First-principles data

cubic Y2O3 (space group Ia-3) by r2SCAN → energy of formation -3.87 eV per atom [experiment: formation enthalpy = -1906 kJ/mol (298 K)]
KSr5Ru3Ta2O18 (space group R3, No. 146) by r2SCAN → energy of formation -2.48 eV per atom
ZnBeSe2 (space group Pca21) by r2SCAN+rVV10 → net moment 0.00 μB per atom
Ti3BO (space group Pnma), (100) surface by r2SCAN → surface energy 2.51 J/m²
RuTe2 (space group Pa-3) by r2SCAN+rVV10 → energy of formation -0.41 eV per atom [experiment: formation enthalpy = -179 kJ/mol (pyrite type, 298 K)]
Cr2Ge (space group P31m, No. 157) by r2SCAN → density 6.68 g/cm³, energy above competing phases -3 meV/atom, cohesive energy 3.63 eV/atom, states at Fermi level 0.35 per eV per atom
Ba3MgO4 (space group Cmcm, No. 63) by r2SCAN → density 5.63 g/cm³, energy above competing phases 35 meV/atom, cohesive energy 5.18 eV/atom
Ti2MoC3 (space group Pnma, No. 62), (010) slab by r2SCAN → work function 3.91 eV